With r2SCAN+rVV10, we obtain for the NbOI$_{2}$-type NbOBr$_{2}$ monolayer (at -2% strain along the halogen-bridged axis with the other axis held, relaxed from a polar start) (remark: not checked against measurements) a lattice constant along the metal-oxygen chain axis of 3.869 Å, a lattice constant along the halogen-bridged axis of 6.859 Å, a thickness measured from the bottom atomic plane to the top atomic plane of 4.23 Å, a metal dimerization (long minus short metal-metal distance across the halogen bridges) of 0.937 Å, a 2D in-plane polarisation of 134 pC/m and an effective charge per metal atom averaged over the polar displacement of 9.8 e. With r2SCAN+rVV10, we obtain for monolayer NbOI$_{2}$ in the NbOI$_{2}$-type structure (relaxed from a polar start) a lattice constant along the metal-oxygen chain axis of 3.894 Å, a lattice constant along the halogen-bridged axis of 7.511 Å and a metal dimerization (long minus short metal-metal distance across the halogen bridges) of 1.274 Å.